First-principles data

cubic YSc3O6 (Ia-3) was studied in DFT-HSE06, where its ε_inf equals 3.84, its refractive index equals 1.96, its birefringence equals 0.000, its R (below E_g) equals 0.105 and its optical polarizability equals 14.7 Å³ per formula unit.